DFT results

Compound; Symmetry; System; Theory; Remark; Result
w-BN; -; +2.25% shear strain between [11-20] and [0001]; AM05; -; average electron effective mass 0.41 m_0
InScAl2N4; R-3m; on the lattice of YScAl2N4; DFT (PBEsol); without LO-TO splitting; maximum zone-center phonon frequency (no LO-TO splitting) 686 cm-1
Cu2RhPt; I-4m2; -; DFT (PBEsol); without LO-TO splitting; maximum zone-center phonon frequency (no LO-TO splitting) 236 cm-1
NaCl-type CsF; -; at 2 GPa; HSE06@PBE; -; calculated minimum vertical band gap 7.619 eV